First-principles data

We ran r²SCAN on an O atom (bonded to 1 In and 2 Ga; 3.27 Å from the defect) at interstitial H (charge -1; as a hydroxyl; nearest metals Ga at 2.6 Å, Zn at 2.6 Å, Zn at 2.7 Å, In at 3.0 Å and Ga at 3.2 Å) in InGaZnO4 with an amorphous structure (remark: not checked against measurements; a learned potential made the glass; it may ionize in a larger cell; metals trap two of the electrons, and in HSE06 such forms are almost never as stable as charge +1; includes a lasting rearrangement of the glass; without the cell's charged background, about 0.2 eV higher per unit of positive charge; with the core hole its sign may differ) and found that its initial-state O 1s core-level shift (CLS) from the mean O binding energy in the defect-free film is -0.06 eV and its initial-state ΔBE(O 1s) vs. the same atom without the defect is -0.16 eV.